At the DFT (r2SCAN) level, Cu5Zn4Al [P4/m] shows a net magnetic moment of 0.00 μB per atom.

According to DFT (r2SCAN), AgGa3 [R-3m] has a net magnetic moment of 0.00 μB per atom.

At the DFT (LDA) level, FeBe4B [R3m] (remark: the magnetic order is undecided) shows a net magnetic moment of 0.06 μB per atom.

According to r2SCAN+U, α-ferric fluoride has a net magnetic moment of 0.00 μB per atom.

At the hybrid DFT (HSE06) level, KLaCu2B2Se6 [P-3] shows a net magnetic moment of 0.00 μB per atom.

According to r2SCAN+U, Fe3O5 [C2/c] has a net magnetic moment of 0.50 μB per atom.

At the rev-vdW-DF2 level, 3R-calcium disilicide shows a net magnetic moment of 0.00 μB per atom.

According to DFT (r2SCAN), Ba2ZrTeO6 [Fm-3m] has a net magnetic moment of 0.00 μB per atom.